DFT results

cubic CsHgCl3 (Pm-3m) | r2SCAN+rVV10 | mean Bader basin volume (Cs): 37.9 Å³ | mean Bader basin volume (Hg): 19.0 Å³ | mean Bader basin volume (Cl): 30.2 Å³
CaVB4 (P6/mmm) | r²SCAN | mean Bader basin volume (Ca): 11.8 Å³ | mean Bader basin volume (V): 8.2 Å³ | mean Bader basin volume (B): 9.4 Å³
Ta6VAl (Pm-3) | r²SCAN | mean Bader basin volume (Ta): 18.5 Å³ | mean Bader basin volume (V): 12.9 Å³ | mean Bader basin volume (Al): 14.3 Å³
Rb6Ge2O7 (P21/c, no. 14) | r²SCAN | mean Bader basin volume (Rb): 26.1 Å³ | mean Bader basin volume (Ge): 8.2 Å³ | mean Bader basin volume (O): 18.5 Å³